Simulation summary

| formula | symmetry | system | method | result | measured |
|---|---|---|---|---|---|
| HfTiN<sub>2</sub>(110) surface | P4/mmm | - | r2SCAN | WF 2.29 eV | - |
| Li<sub>4</sub>Cr<sub>3</sub>Ti<sub>3</sub>V<sub>2</sub>O<sub>16</sub> | Cm | - | r2SCAN | density 4.11 g/cc; signed distance to the hull of all other phases (positive above) 34 meV atom⁻¹; E<sub>coh</sub> per atom 5.80 eV per atom | - |
| Tl<sub>2</sub>SiSe<sub>3</sub>(1-11) surface | P-1 | - | r2SCAN | E<sub>surf</sub> 0.13 J/m^2 | - |
| cryolite-type sodium hexafluoroindate | - | - | r2SCAN+rVV10 | shear modulus 24 GPa; elastic modulus 62 GPa | - |
| Ba<sub>2</sub>LuBiO<sub>6</sub> | R-3 | - | r2SCAN | electron polaron level below the CBM 1.13 eV; self-trapping energy E<sub>ST</sub> for electrons 0.20 eV | - |
| Sc4Te2Se3 | C2/m | - | r2SCAN | density 5.13 g/cc; signed distance to the hull of all other phases (positive above) 35 meV atom⁻¹; E<sub>coh</sub> per atom 4.85 eV per atom; N(E<sub>F</sub>) 0.46 per eV per atom | - |
| cubic beryllium nitride | - | - | r2SCAN+rVV10 | formation energy from the elements -1.26 eV per atom | formation enthalpy -569 kJ/mol (298 K) |
| Cu2ZnIn2S5 | Cm | Ag on In's site | r2SCAN, against HSE06's band edges | min(E<sub>T</sub> − E<sub>V</sub>, E<sub>C</sub> − E<sub>T</sub>) for the deepest defect level 0.22 eV; defect PL peak position 0.84 eV; classical carrier capture barrier ΔE<sub>b</sub> 1.78 eV | - |